Simulation summary

crystal & symmetry & system & theory & result \\
\hline
Mo$_2$P$_4$TaW & Cm & - & PBE & enthalpy of formation -0.66 eV atom⁻¹ \\
LiMg$_7$ & P-6m2 & -0.5% equibiaxial strain in (0001) & PBEsol & wavenumber of the lowest-lying optical phonon at the Brillouin zone centre (negative if imaginary) 103.9 cm^-1 \\